Calculated properties

When La4NiPdN4 (Cmmm, #65) (+3.6% biaxial strain parallel to (001), zero out-of-plane strain) is calculated with PBEsol+DMFT, the largest screened d-shell local moment in the paramagnetic phase is 0.014 Bohr magnetons, the largest instantaneous d-shell magnetic moment is 0.754 Bohr magnetons and the mass enhancement factor is 1.005.
We ran GGA-PBEsol on ordered Pd2Al1.5Ga1.5 (P2/c, #13) and found that its mean atomic volume is 15.9 Å³/atom.
We ran PBEsol+U on LaAu2Si2 (P4/nmm, #129) and found that its density of electronic states g(E) within roughly 0.2 eV on either side of the Fermi level is 0.295 states/eV per atom.
We ran LAK on HfCuIr2Co2Al2 (P-4m2, #115) and found that its density of electronic states g(E) within roughly 0.2 eV on either side of the Fermi level is 0.305 states/eV per atom.
When NbMo5W3 (Imm2, #44) is calculated with PET-OMat-S (machine-learned potential), the B0 is 255 GPa.
When K2MgCl2I2 (I4/mmm, #139) (at 2 gigapascals) is calculated with LDA, the lowest photon energy hν with α ≥ 10 μm⁻¹ is 5.080 eV, the reflectance (589 nm) is 11.84 %, the real refractive index (589 nm) is 2.049, the optical constant k at λ = 589 nm is 0.000, the real refractive index (193 nm) is 2.675 and the optical constant k at λ = 193 nm is 1.655.
When Y2Mn3CoSi4 (P-4m2, #115) is calculated with PBEsol+DMFT, the largest screened d-shell local moment in the paramagnetic phase is 2.039 Bohr magnetons and the largest instantaneous d-shell magnetic moment is 2.649 Bohr magnetons.
When Rb2ZnF2I2 (I4/mmm, #139) is calculated with DD-r2SCANH, the calculated Eg (direct) is 5.218 eV.
When a free-standing 2D crystal of ordered AlSe0.5S0.5 (keeping the Ga2SeS lattice) is calculated with HSE06@PBE (remark: doubtful), the E_vac − E_CBM is 3.65 eV.
We ran GW (G0W0@HSE06) on CrFCl2 (Immm, #71) and found that its calculated band-gap energy is 5.02 eV.
We ran SevenNet-0 (machine-learned potential) on Y2Ni4AlGe3 (P-4m2, #115) (+3% axial strain in the [100] direction) and found that its energy relative to the unstrained structure is 3.482 meV per atom and its tension-positive uniaxial stress is 2.392 GPa.
We ran HSE on ZrGeW2Si2 (Amm2) and found that its density of electronic states g(E) within roughly 0.2 eV on either side of the Fermi level is 0.336 states/eV per atom.
We ran optB88-vdW on NiAs-type PdTe (+1.5% [1-100]/[0001] shear strain) and found that its density of electronic states g(E) within roughly 0.2 eV on either side of the Fermi level is 0.524 states/eV per atom, its mean magnitude of the group velocity on the Fermi surface is 5.585 10⁵ m/s, its energy relative to the unstrained structure is 0.307 meV per atom and its shear component of the stress tensor is 0.308 GPa.
When Ba3BiO (Pm-3m, #221) ((111)-plane biaxial strain: -1%) is calculated with WC, the mean atomic volume is 30.8 Å³/atom.
When Pd2CuAl (P4/mmm, #123) (keeping the Pd2CuIn lattice) is calculated with HSE, the density of electronic states g(E) within roughly 0.2 eV on either side of the Fermi level is 0.166 states/eV per atom and the mean magnitude of the group velocity on the Fermi surface is 6.465 10⁵ m/s.
When SnClI3 (P6_3mc, #186) is calculated with r2SCAN+D3(BJ), the calculated Eg (direct) is 1.692 eV.
We ran HSE on Cd4Hf3SnO12 (P-1, #2) (under uniaxial strain of +3% in the [001] direction, other dimensions fixed) and found that its calculated Eg (direct) is 3.553 eV and its median ħω of optical transitions is 9.401 eV.
We ran PBEsol+SOC on Ag6Cu (R-3, #148) and found that its density of electronic states g(E) within roughly 0.2 eV on either side of the Fermi level is 0.271 states/eV per atom.
When Ir6NiRu (Cmmm) is calculated with r²SCAN, the maximum distance from Ru to its first-shell neighbors is 2.695 Å.
When GaB4As3PSb (P1, #1) (at 3 gigapascals) is calculated with mTASK (remark: doubtful), the effective mass of electrons is 0.29 m0.
When HfPt8 (I4/mmm, #139) is calculated with r²SCAN, the calculated band-gap energy is 0.00 eV.
When NaInAs (C2/m, #12) ((001)-plane biaxial strain: -1%) is calculated with HSE (remark: doubtful), the calculated Eg (direct) is 0.833 eV.
When ordered CsBa0.5Sr0.5TeF (P4mm, #99) (at 1.5 gigapascals) is calculated with HSE, the calculated Eg (direct) is 1.893 eV.
When Nb3Si5C8 (P3m1, #156) is calculated with optPBE-vdW, the mean atomic volume is 12.1 Å³/atom.